Task: estimate the r²SCAN result for a Ga atom (neighbours O at 1.84, 1.84 and 1.89 Å; H at 1.60 Å; nearest metal Ga at 3.07 Å; 1.6 Å from the defect) at an O vacancy holding one H (charge 0; as H on metal; the missing O was bonded to 1 In, 1 Ga and 1 Zn; nearest metals Ga at 1.7 Å, Zn at 2.2 Å, In at 2.3 Å, Ga at 2.8 Å and Ga at 3.3 Å) in low-density a-InGaZnO4 (ρ = 5.53 g/cm³) (remark: a learned potential made the glass; it may ionize in a larger cell; this form is never the stable one in HSE06).
Answer: net s spin on the atom (in its PAW sphere) 0.014 electrons, net p spin on the atom (in its PAW sphere) 0.019 electrons and net d spin on the atom (in its PAW sphere) 0.002 electrons